Computed values

The reaction Ru(tmm)(CO)3 → Ru(tmm)(CO)2* + CO* (Ru(tmm)(CO)3 = tricarbonyl(trimethylenemethane)ruthenium) at a full inhibitor layer of acetylacetone (enol) (bound by Hacac → C5H7O2* + ½ H2; 2.5 per nm²) on clean Ru(0001) (simulation cell cross-section 1.57 nm²) was studied in r²SCAN+rVV10 (remark: not checked against measurements; the inhibitors move aside, over an unknown barrier; the top may be a constrained point on the way into the layer), where its ΔE_TS (vs. separated reactants) equals 0.29 eV and its change in transition-state energy due to the inhibitor (inhibited − uninhibited, most favorable site on each) equals 4.23 eV.

A defect pair of O substituting for C and As substituting for Si in 4H-SiC [P6₃mc] (4H, q = +1, C site (4 × Si at 1.88–1.90 Å) + Si site (4 × C at 1.88–1.89 Å)) was studied in r²SCAN (remark: such values missed their lab check), where its initial-state chemical shift of the C 1s binding energy with respect to the defect-free host, averaged over 2 atoms located 3.1 Å from the center of the defect equals 0.69 eV, its initial-state chemical shift of the Si 2p binding energy with respect to the defect-free host, averaged over 2 atoms located 3.3 Å from the center of the defect equals 0.40 eV, its initial-state chemical shift of the C 1s binding energy with respect to the defect-free host, averaged over 2 atoms located 3.5 Å from the center of the defect equals 0.40 eV, its initial-state chemical shift of the C 1s binding energy with respect to the defect-free host, averaged over 2 atoms located 3.7 Å from the center of the defect equals 0.29 eV and its initial-state chemical shift of the Si 2p binding energy with respect to the defect-free host, averaged over 2 atoms located 4.2 Å from the center of the defect equals 0.35 eV.